Calculated properties

compound; space group; method; V/N [A^3/atom]
Hf2Pd5Au; #123; r2SCAN; 16.2
K2La2Se3; #166; r2SCAN+rVV10; 35.9
La3InHf5Se3S10; #12; r2SCAN; 24.3
ZnAl2GeAs4; #111; r2SCAN; 22.7
NiPd3Hg2Al3; #107; r2SCAN; 15.4
Ba2Mo2O4(OH)F7; P1; r2SCAN; 13.8
Na2C13(BH4); #143; optB86b-vdW; 9.4
Hf3CoPt2Sn3; #44; r2SCAN; 20.5